DFT results

Calculations on AgHgInTe3 (Cm, monoclinic) with LDA yield an E_form of -0.1 eV per atom.

Calculations on ScHfAu4 (C2/m, monoclinic) (sheared by +1.5% between the [001] and [010] axes) with AM05 yield a D(E) averaged from about 0.2 eV below to about 0.2 eV above EF of 0.227 states/eV per atom.

Calculations on Ba2P2O5 (P4/mmm) with PET-OMat-S (machine-learned potential) (remark: without LO-TO splitting) yield an ω_max(Γ) of 508 cm^-1.

With PBEsol+DMFT, we obtain for MoFeIr2 (P4/mmm) a calculated E_gap of 0.0 eV.

With MEAM (force field), we obtain for FeCoNi6 (Cmcm, orthorhombic) (biaxially strained by +0.5% in the (010) plane) a V/N of 11 Å^3/atom.

Calculations on LaSb (F-43m) with r2SCAN yield a volumetric mass density of 4.496 g/cc, a mean distance to the closest neighbouring atom of 3.150 angstrom, a lattice parameter a of 7.275 angstrom and a shortest La nearest-neighbor distance of 3.150 angstrom.

Calculations on InGaP2 (R3m, rhombohedral) (R3m chemical order, 12% hetero-pairs) with PET-MAD-S 1.6+D3(BJ) (machine-learned potential) yield a ΔE relative to the R3m ordered structure (25% unlike pairs) of -0.958 meV atom⁻¹.

With r2SCAN, we obtain for Ba2CdAuZn4 (Pm, monoclinic) an average Ba-site bond length (17 nearest neighbors) of 3.554 angstrom.